Relaxed structures from a DFT study of interstitial N at the threading edge (a-type) dislocation in GaN (P63mc)

They can include metastable forms and reference structures, such as a clean host or a free molecule. Learned potentials proposed many of the starting structures, and made any amorphous part.

The defect in the dipole's cell (Ga340N341, net moment 1 μB), relaxed in r2SCAN:
681
Lattice="27.1075 0 -0.0001 1.6682 27.6389 -0.0003 0 0 10.3674" pbc="T T T"
Ga 26.208 0.355 0.002
Ga 2.509 0.54 0.001
Ga 5.908 0.697 -0.001
Ga 0.718 3.092 -0.001
Ga 4.135 3.289 -0.001
Ga 24.294 8.407 0
Ga 27.404 8.523 0.001
Ga 3.329 8.734 0
Ga 22.709 11.157 0.002
Ga 25.769 11.248 0.004
Ga 1.666 11.459 0
Ga 21.183 13.926 0
Ga 24.225 13.964 0.008
Ga 27.215 14.187 0.003
Ga 3.075 14.456 0.001
Ga 22.703 16.656 0.01
Ga 25.666 16.897 0.005
Ga 1.522 17.174 0.009
Ga 4.558 17.345 0.003
Ga 7.639 17.413 -0.001
Ga 26.973 19.888 0.014
Ga 2.934 20.058 0.006
Ga 6.058 20.155 0.002
Ga 24.868 22.493 0.011
Ga 4.345 22.841 0
Ga 26.262 25.252 0.001
Ga 2.56 25.442 0.002
Ga 5.923 25.587 0
Ga 24.079 19.511 0.083
N 23.324 21.311 0.082
N 18.034 8.449 1.945
N 21.159 8.385 1.947
N 24.294 8.412 1.949
N 27.406 8.533 1.948
N 14.945 8.596 1.943
N 3.335 8.751 1.94
N 11.932 8.809 1.932
N 6.159 9.159 1.892
N 9.117 9.197 1.885
N 19.644 11.201 1.939
N 22.706 11.169 1.942
N 25.758 11.263 1.944
N 16.615 11.351 1.938
N 1.655 11.474 1.942
N 13.623 11.557 1.935
N 4.586 11.788 1.926
N 10.691 11.833 1.92
N 7.634 11.931 1.918
N 21.184 13.942 1.931
N 24.211 13.985 1.939
N 18.186 14.101 1.932
N 27.201 14.196 1.943
N 15.205 14.316 1.935
N 3.057 14.474 1.94
N 12.228 14.535 1.932
N 6.098 14.637 1.934
N 9.181 14.654 1.931
N 22.691 16.68 1.926
N 19.736 16.827 1.921
N 25.669 16.892 1.942
N 16.776 17.073 1.93
N 1.516 17.185 1.95
N 13.779 17.267 1.935
N 4.555 17.356 1.943
N 7.64 17.422 1.94
N 10.729 17.391 1.938
N 21.308 19.585 1.877
N 18.415 19.813 1.92
N 15.408 19.992 1.933
N 2.952 20.064 1.949
N 12.327 20.118 1.94
N 6.065 20.157 1.947
N 9.202 20.175 1.944
N 20.483 22.476 1.858
N 17.333 22.618 1.94
N 14.084 22.79 1.946
N 19.446 0.151 1.962
N 22.794 0.159 1.967
N 16.061 0.299 1.958
N 26.207 0.323 1.965
N 2.51 0.508 1.965
N 12.662 0.502 1.96
N 5.91 0.676 1.968
N 9.272 0.677 1.967
N 17.817 2.924 1.958
N 21.128 2.875 1.959
N 24.448 2.919 1.962
N 0.718 3.062 1.963
N 14.462 3.07 1.958
N 4.136 3.256 1.968
N 11.056 3.274 1.964
N 7.599 3.457 1.98
N 19.516 5.63 1.954
N 22.768 5.619 1.956
N 16.255 5.718 1.955
N 26.043 5.689 1.959
N 2.264 5.845 1.963
N 12.945 5.884 1.958
N 5.682 6.116 1.974
N 9.534 6.16 1.97
N 24.133 19.474 1.985
N 27.003 19.886 1.956
N 25.003 22.488 1.973
N 28.218 22.684 1.953
N 4.364 22.83 1.955
N 7.609 22.9 1.954
N 10.847 22.886 1.951
N 22.785 24.989 1.976
N 19.32 25.164 1.956
N 26.274 25.226 1.966
N 2.57 25.416 1.963
N 15.913 25.381 1.952
N 5.927 25.566 1.962
N 9.247 25.617 1.96
N 12.563 25.551 1.956
Ga 19.816 18.666 2.531
Ga 23.618 21.237 2.486
Ga 18.893 21.591 2.547
Ga 19.466 2.011 2.586
Ga 22.793 2.015 2.59
Ga 16.109 2.147 2.586
Ga 26.167 2.158 2.594
Ga 2.464 2.343 2.596
Ga 12.717 2.344 2.589
Ga 5.895 2.531 2.598
Ga 9.298 2.537 2.595
Ga 21.139 4.72 2.589
Ga 17.865 4.771 2.587
Ga 24.42 4.762 2.591
Ga 0.635 4.894 2.593
Ga 14.559 4.91 2.586
Ga 4.026 5.088 2.599
Ga 11.175 5.114 2.592
Ga 7.588 5.319 2.634
Ga 19.577 7.471 2.591
Ga 22.736 7.459 2.592
Ga 25.892 7.526 2.594
Ga 16.438 7.558 2.589
Ga 1.905 7.667 2.596
Ga 13.345 7.708 2.59
Ga 4.932 7.879 2.596
Ga 10.342 7.917 2.59
Ga 21.167 10.219 2.592
Ga 24.26 10.246 2.595
Ga 18.086 10.286 2.59
Ga 15.05 10.439 2.588
Ga 27.326 10.37 2.596
Ga 3.226 10.589 2.592
Ga 12.058 10.648 2.584
Ga 6.143 10.952 2.589
Ga 9.142 10.982 2.585
Ga 19.645 13.026 2.587
Ga 22.71 12.992 2.592
Ga 25.764 13.091 2.596
Ga 16.632 13.189 2.584
Ga 1.656 13.311 2.595
Ga 13.647 13.399 2.584
Ga 4.618 13.6 2.593
Ga 10.674 13.642 2.588
Ga 7.642 13.729 2.59
Ga 21.179 15.75 2.582
Ga 24.238 15.8 2.593
Ga 18.187 15.932 2.576
Ga 27.224 16.023 2.602
Ga 15.217 16.158 2.581
Ga 3.08 16.302 2.597
Ga 12.221 16.361 2.586
Ga 6.112 16.454 2.593
Ga 9.176 16.471 2.59
Ga 22.669 18.478 2.583
Ga 16.856 18.911 2.576
Ga 1.476 19.022 2.601
Ga 13.831 19.1 2.582
Ga 4.53 19.184 2.596
Ga 7.636 19.249 2.591
Ga 10.748 19.219 2.587
Ga 26.678 21.695 2.62
Ga 15.654 21.813 2.569
Ga 2.774 21.887 2.594
Ga 12.436 21.948 2.581
Ga 6.001 21.986 2.59
Ga 9.221 22.007 2.587
Ga 21.014 24.21 2.573
Ga 24.629 24.27 2.612
Ga 17.55 24.441 2.567
Ga 28.03 24.5 2.592
Ga 14.193 24.622 2.579
Ga 4.281 24.659 2.591
Ga 7.595 24.735 2.589
Ga 10.886 24.722 2.585
Ga 22.791 26.887 2.585
Ga 19.39 27.02 2.579
Ga 26.21 27.055 2.594
Ga 2.512 27.245 2.594
Ga 15.983 27.218 2.583
Ga 5.907 27.406 2.592
Ga 12.599 27.395 2.586
Ga 9.256 27.462 2.59
Ga 7.649 8.447 2.717
Ga 25.67 18.691 2.655
N 23.368 21.336 4.425
N 16.108 2.172 4.549
N 21.14 4.735 4.547
N 17.868 4.785 4.546
N 24.419 4.781 4.549
N 14.565 4.928 4.546
N 19.579 7.47 4.538
N 22.735 7.461 4.54
N 25.886 7.527 4.539
N 16.447 7.552 4.534
N 1.889 7.66 4.535
N 13.367 7.694 4.529
N 4.901 7.856 4.525
N 10.38 7.888 4.518
N 7.654 8.152 4.511
N 21.166 10.209 4.534
N 24.265 10.235 4.536
N 18.08 10.271 4.531
N 15.044 10.417 4.53
N 27.335 10.354 4.536
N 3.236 10.573 4.532
N 12.052 10.627 4.524
N 6.16 10.908 4.507
N 9.129 10.941 4.502
N 19.634 13.005 4.525
N 22.714 12.975 4.53
N 25.782 13.07 4.534
N 16.615 13.164 4.525
N 1.669 13.297 4.537
N 13.632 13.377 4.527
N 4.634 13.576 4.525
N 10.661 13.619 4.52
N 7.644 13.708 4.518
N 21.172 15.719 4.513
N 24.259 15.765 4.523
N 18.162 15.896 4.514
N 27.218 16.024 4.544
N 15.206 16.137 4.526
N 3.087 16.284 4.537
N 12.21 16.343 4.527
N 6.116 16.44 4.531
N 9.173 16.457 4.528
N 22.714 18.399 4.494
N 19.757 18.589 4.474
N 16.864 18.897 4.521
N 1.455 19.008 4.545
N 13.835 19.088 4.53
N 4.523 19.176 4.542
N 7.635 19.243 4.538
N 10.749 19.211 4.534
N 18.964 21.599 4.532
N 15.684 21.814 4.537
N 5.997 21.993 4.548
N 9.224 22.012 4.544
N 12.448 21.951 4.541
N 21.005 24.233 4.542
N 17.56 24.464 4.539
N 14.199 24.639 4.545
N 10.89 24.737 4.548
N 19.387 27.048 4.548
N 15.983 27.246 4.548
N 19.463 2.034 4.551
N 22.795 2.042 4.554
N 26.168 2.19 4.555
N 2.465 2.377 4.559
N 12.718 2.372 4.554
N 5.898 2.555 4.567
N 9.298 2.557 4.565
N 0.63 4.918 4.551
N 4.023 5.117 4.561
N 11.181 5.137 4.556
N 7.597 5.33 4.592
N 25.594 18.728 4.579
N 26.603 21.7 4.571
N 2.753 21.893 4.555
N 24.586 24.323 4.566
N 28.018 24.528 4.557
N 4.28 24.681 4.555
N 7.597 24.752 4.551
N 22.785 26.92 4.557
N 26.208 27.089 4.559
N 2.513 27.279 4.557
N 5.91 27.433 4.558
N 12.6 27.417 4.553
N 9.258 27.483 4.556
Ga 19.45 0.185 5.179
Ga 22.806 0.193 5.181
Ga 16.054 0.336 5.177
Ga 26.207 0.354 5.187
Ga 2.509 0.539 5.186
Ga 12.658 0.533 5.178
Ga 5.908 0.697 5.184
Ga 9.271 0.698 5.181
Ga 17.817 2.948 5.177
Ga 21.131 2.896 5.179
Ga 24.453 2.945 5.181
Ga 0.718 3.092 5.183
Ga 14.461 3.099 5.176
Ga 4.135 3.289 5.183
Ga 11.055 3.307 5.177
Ga 7.598 3.467 5.182
Ga 19.519 5.638 5.177
Ga 22.769 5.629 5.179
Ga 16.259 5.727 5.174
Ga 26.041 5.702 5.179
Ga 2.257 5.859 5.176
Ga 12.95 5.894 5.168
Ga 5.681 6.142 5.172
Ga 9.527 6.19 5.166
Ga 18.035 8.439 5.18
Ga 21.16 8.379 5.182
Ga 24.295 8.406 5.184
Ga 27.404 8.523 5.185
Ga 14.95 8.579 5.178
Ga 3.328 8.734 5.184
Ga 11.941 8.786 5.177
Ga 6.194 9.103 5.162
Ga 9.091 9.141 5.157
Ga 19.638 11.183 5.182
Ga 22.71 11.155 5.185
Ga 25.769 11.248 5.188
Ga 16.605 11.328 5.179
Ga 1.664 11.46 5.185
Ga 13.615 11.533 5.176
Ga 4.608 11.761 5.178
Ga 10.673 11.805 5.173
Ga 7.636 11.907 5.174
Ga 21.18 13.916 5.183
Ga 24.227 13.96 5.189
Ga 18.169 14.068 5.178
Ga 27.211 14.192 5.191
Ga 15.19 14.292 5.175
Ga 3.074 14.457 5.186
Ga 12.211 14.513 5.178
Ga 6.105 14.622 5.182
Ga 9.174 14.639 5.179
Ga 22.711 16.622 5.178
Ga 19.716 16.761 5.17
Ga 25.651 16.911 5.214
Ga 16.766 17.049 5.174
Ga 1.518 17.175 5.193
Ga 13.769 17.248 5.178
Ga 4.556 17.345 5.189
Ga 7.638 17.413 5.184
Ga 10.722 17.378 5.181
Ga 24.008 19.653 5.179
Ga 18.446 19.78 5.173
Ga 26.969 19.89 5.211
Ga 15.42 19.978 5.176
Ga 2.929 20.058 5.194
Ga 12.33 20.111 5.18
Ga 6.056 20.156 5.187
Ga 9.199 20.173 5.183
Ga 20.582 22.492 5.216
Ga 24.784 22.455 5.211
Ga 17.359 22.636 5.169
Ga 28.163 22.692 5.202
Ga 4.345 22.84 5.188
Ga 14.097 22.799 5.175
Ga 7.604 22.91 5.183
Ga 10.849 22.895 5.179
Ga 22.821 25.051 5.189
Ga 19.303 25.218 5.174
Ga 26.262 25.244 5.199
Ga 2.56 25.44 5.187
Ga 15.912 25.408 5.174
Ga 5.923 25.586 5.184
Ga 9.245 25.634 5.181
Ga 12.561 25.57 5.178
Ga 21.29 19.253 5.266
N 19.444 0.157 7.147
N 22.794 0.167 7.149
N 16.062 0.297 7.141
N 26.206 0.325 7.149
N 2.509 0.507 7.149
N 12.663 0.499 7.143
N 17.816 2.926 7.142
N 21.127 2.877 7.143
N 24.449 2.921 7.145
N 0.718 3.063 7.147
N 14.462 3.069 7.142
N 11.057 3.274 7.148
N 19.516 5.63 7.138
N 22.768 5.62 7.14
N 16.254 5.718 7.139
N 26.044 5.69 7.143
N 2.264 5.846 7.147
N 12.945 5.884 7.142
N 18.033 8.448 7.129
N 21.159 8.384 7.131
N 24.295 8.412 7.133
N 27.407 8.535 7.132
N 14.945 8.596 7.127
N 3.333 8.756 7.124
N 11.931 8.809 7.116
N 6.158 9.16 7.075
N 9.116 9.197 7.069
N 19.643 11.198 7.122
N 22.706 11.168 7.125
N 25.759 11.265 7.128
N 16.615 11.351 7.122
N 1.65 11.485 7.127
N 13.623 11.557 7.119
N 4.584 11.791 7.109
N 10.691 11.834 7.104
N 7.633 11.932 7.101
N 21.181 13.935 7.114
N 24.212 13.98 7.121
N 18.186 14.1 7.116
N 27.185 14.225 7.13
N 15.205 14.318 7.118
N 3.052 14.481 7.123
N 12.228 14.537 7.115
N 6.095 14.638 7.118
N 9.179 14.655 7.115
N 22.69 16.637 7.093
N 19.738 16.823 7.101
N 25.615 16.96 7.144
N 16.78 17.075 7.115
N 1.499 17.199 7.132
N 13.781 17.269 7.119
N 4.546 17.358 7.128
N 7.636 17.422 7.124
N 10.729 17.392 7.122
N 21.298 19.519 7.098
N 23.934 19.708 7.127
N 18.433 19.808 7.099
N 26.955 19.909 7.141
N 15.415 19.995 7.116
N 2.924 20.061 7.135
N 12.329 20.118 7.124
N 6.055 20.156 7.132
N 9.199 20.175 7.128
N 20.792 22.353 7.109
N 24.82 22.468 7.14
N 17.384 22.614 7.12
N 4.346 22.825 7.142
N 14.099 22.787 7.13
N 7.604 22.897 7.138
N 10.849 22.884 7.135
N 19.33 25.155 7.136
N 2.564 25.412 7.147
N 15.92 25.376 7.136
N 12.565 25.548 7.14
N 5.924 25.563 7.146
N 9.247 25.615 7.144
N 5.909 0.675 7.152
N 9.272 0.676 7.15
N 4.136 3.256 7.152
N 7.599 3.457 7.164
N 5.681 6.117 7.158
N 9.534 6.159 7.154
N 28.167 22.676 7.153
N 22.779 25.022 7.155
N 26.266 25.228 7.158
Ga 22.394 21.107 7.652
Ga 18.945 21.584 7.74
Ga 19.464 2.014 7.771
Ga 22.794 2.019 7.773
Ga 16.109 2.145 7.77
Ga 26.167 2.158 7.777
Ga 2.463 2.342 7.78
Ga 12.717 2.343 7.773
Ga 5.894 2.53 7.782
Ga 9.298 2.536 7.779
Ga 21.139 4.722 7.773
Ga 17.865 4.772 7.771
Ga 24.42 4.763 7.775
Ga 0.635 4.895 7.777
Ga 14.558 4.91 7.77
Ga 4.026 5.089 7.782
Ga 11.175 5.113 7.776
Ga 7.588 5.319 7.818
Ga 19.577 7.472 7.774
Ga 22.736 7.46 7.776
Ga 25.893 7.527 7.778
Ga 16.437 7.558 7.773
Ga 1.905 7.668 7.78
Ga 13.344 7.708 7.773
Ga 4.93 7.881 7.78
Ga 10.341 7.917 7.774
Ga 21.167 10.218 7.776
Ga 24.261 10.246 7.779
Ga 18.085 10.285 7.774
Ga 15.05 10.439 7.772
Ga 27.326 10.372 7.78
Ga 3.222 10.596 7.775
Ga 12.058 10.648 7.768
Ga 6.141 10.954 7.773
Ga 9.141 10.983 7.769
Ga 19.643 13.021 7.774
Ga 22.71 12.989 7.777
Ga 25.765 13.092 7.781
Ga 16.631 13.189 7.77
Ga 1.644 13.328 7.777
Ga 13.647 13.4 7.768
Ga 4.613 13.604 7.777
Ga 10.674 13.643 7.771
Ga 7.64 13.73 7.773
Ga 21.172 15.736 7.775
Ga 24.239 15.785 7.787
Ga 18.186 15.927 7.767
Ga 27.19 16.069 7.782
Ga 15.218 16.159 7.766
Ga 3.065 16.31 7.78
Ga 12.221 16.362 7.77
Ga 6.105 16.456 7.777
Ga 9.174 16.473 7.773
Ga 22.72 18.395 7.768
Ga 19.775 18.632 7.779
Ga 25.524 18.828 7.775
Ga 16.858 18.915 7.763
Ga 1.427 19.036 7.786
Ga 13.834 19.103 7.768
Ga 4.511 19.187 7.778
Ga 7.63 19.25 7.774
Ga 10.748 19.22 7.771
Ga 26.52 21.72 7.753
Ga 15.676 21.814 7.757
Ga 2.738 21.886 7.774
Ga 12.442 21.948 7.765
Ga 5.991 21.986 7.773
Ga 9.22 22.006 7.77
Ga 21.028 24.219 7.755
Ga 24.589 24.236 7.765
Ga 17.561 24.443 7.761
Ga 28.014 24.497 7.774
Ga 14.197 24.621 7.765
Ga 4.275 24.655 7.774
Ga 7.593 24.733 7.773
Ga 10.887 24.721 7.769
Ga 22.792 26.898 7.771
Ga 19.391 27.013 7.765
Ga 26.206 27.054 7.776
Ga 2.509 27.242 7.777
Ga 15.984 27.216 7.767
Ga 5.905 27.404 7.776
Ga 12.6 27.394 7.77
Ga 9.256 27.461 7.774
Ga 7.648 8.448 7.901
N 22.094 21.261 9.622
N 19.463 2.035 9.736
N 22.795 2.044 9.738
N 16.107 2.173 9.733
N 26.168 2.191 9.738
N 2.465 2.377 9.742
N 12.717 2.373 9.737
N 9.298 2.558 9.749
N 21.14 4.736 9.731
N 17.867 4.786 9.73
N 24.419 4.782 9.733
N 0.63 4.919 9.735
N 14.565 4.928 9.73
N 4.023 5.117 9.744
N 11.181 5.137 9.739
N 19.579 7.471 9.722
N 22.735 7.461 9.724
N 25.886 7.527 9.723
N 16.447 7.553 9.718
N 1.889 7.66 9.719
N 13.367 7.695 9.713
N 4.901 7.856 9.708
N 10.381 7.889 9.702
N 7.654 8.152 9.694
N 21.166 10.21 9.718
N 24.264 10.236 9.72
N 18.082 10.273 9.716
N 15.046 10.42 9.714
N 27.334 10.354 9.72
N 3.236 10.572 9.714
N 12.052 10.628 9.708
N 6.161 10.908 9.691
N 9.13 10.941 9.686
N 19.637 13.009 9.71
N 22.713 12.977 9.714
N 25.779 13.071 9.718
N 16.621 13.17 9.71
N 1.671 13.295 9.717
N 13.634 13.377 9.71
N 4.635 13.576 9.709
N 10.662 13.62 9.703
N 7.645 13.708 9.701
N 21.178 15.729 9.7
N 24.249 15.768 9.716
N 18.184 15.912 9.703
N 27.229 16.017 9.719
N 15.212 16.138 9.709
N 3.089 16.285 9.719
N 12.213 16.343 9.711
N 6.117 16.44 9.714
N 9.174 16.457 9.711
N 22.726 18.411 9.678
N 19.8 18.621 9.687
N 25.622 18.717 9.705
N 16.87 18.897 9.705
N 1.459 19.01 9.73
N 13.837 19.088 9.714
N 4.525 19.176 9.723
N 7.636 19.243 9.721
N 10.75 19.211 9.718
N 18.925 21.607 9.693
N 26.587 21.703 9.734
N 15.677 21.817 9.719
N 2.752 21.892 9.735
N 5.996 21.993 9.731
N 9.223 22.012 9.727
N 12.445 21.951 9.724
N 20.99 24.266 9.724
N 24.578 24.318 9.745
N 17.56 24.469 9.728
N 28.016 24.531 9.742
N 14.199 24.64 9.729
N 4.279 24.681 9.738
N 10.889 24.737 9.732
N 7.597 24.752 9.735
N 22.788 26.923 9.746
N 19.383 27.051 9.732
N 26.206 27.094 9.742
N 15.982 27.247 9.732
N 2.513 27.28 9.74
N 5.91 27.433 9.741
N 12.599 27.418 9.737
N 9.258 27.484 9.74
N 5.898 2.555 9.751
N 7.597 5.33 9.776
Ga 9.527 6.19 10.35
Ga 6.195 9.103 10.346
Ga 9.091 9.142 10.341
Ga 20.666 22.419 10.305
Ga 17.367 22.63 10.345
Ga 19.447 0.184 10.359
Ga 22.804 0.194 10.365
Ga 16.056 0.335 10.358
Ga 12.659 0.533 10.361
Ga 9.271 0.698 10.364
Ga 17.817 2.948 10.36
Ga 21.131 2.896 10.362
Ga 24.453 2.946 10.365
Ga 14.461 3.099 10.359
Ga 11.055 3.307 10.361
Ga 7.598 3.467 10.366
Ga 19.519 5.639 10.361
Ga 22.769 5.63 10.363
Ga 16.259 5.727 10.358
Ga 26.04 5.702 10.363
Ga 2.257 5.859 10.36
Ga 12.951 5.894 10.352
Ga 5.681 6.142 10.355
Ga 18.035 8.441 10.363
Ga 21.16 8.38 10.365
Ga 14.951 8.58 10.362
Ga 11.942 8.786 10.36
Ga 19.64 11.187 10.366
Ga 16.608 11.332 10.362
Ga 13.616 11.534 10.36
Ga 4.608 11.761 10.362
Ga 10.673 11.805 10.357
Ga 7.636 11.907 10.357
Ga 18.177 14.081 10.36
Ga 15.192 14.293 10.359
Ga 12.213 14.513 10.361
Ga 6.106 14.622 10.365
Ga 9.174 14.639 10.363
Ga 19.743 16.807 10.36
Ga 16.775 17.051 10.357
Ga 13.773 17.248 10.361
Ga 10.724 17.378 10.364
Ga 21.346 19.524 10.356
Ga 18.456 19.793 10.353
Ga 15.425 19.98 10.359
Ga 12.331 20.111 10.363
Ga 9.2 20.173 10.366
Ga 28.166 22.691 10.362
Ga 14.095 22.799 10.356
Ga 7.603 22.91 10.366
Ga 10.848 22.895 10.362
Ga 22.797 25.046 10.365
Ga 19.322 25.206 10.353
Ga 15.915 25.408 10.357
Ga 9.245 25.634 10.365
Ga 12.561 25.57 10.361
